{"compound": "bare monoclinic HfO2(-111)", "system": "surface Hf atom (bonded to 6 O, and to C of the adsorbate; 0.8 Å below the adsorbate-free surface's top heavy atom) beside intact adsorbed AlMe3, coverage 0.76 per nm²", "method": "r2SCAN ΔSCF on r2SCAN+rVV10 geometries", "remark": "its lab check passed, but had no case like this; less sure for a transition metal in a compound", "XPS chemical shift of Hf 4f7/2 from the substrate component [eV]": 0.03, "initial-state contribution to the Hf 4f7/2 core-level shift relative to the substrate peak [eV]": 0.01, "relaxation contribution to the Hf 4f7/2 chemical shift with respect to the substrate peak [eV]": 0.02}